Calculated properties

* Cd2HgS3 in P3m1: HSE06@PBE theoretical band gap 1.3 eV
* Al2InNAs2 in I-4m2: PBEsol (remark: without LO-TO splitting) top optical phonon 433 cm⁻¹
* Al4OsRu in Cmmm: LDA energy of mixing from OsAl2 and RuAl2 in the I4/mmm structure -1.211 meV/atom
* rock-salt PbSe in Fm-3m, at 2 GPa: GW (G0W0 from PBE) theoretical band gap 0.5 eV [measured: PbSe (Fm-3m) at ambient pressure: band gap 0.27 eV (approximate)]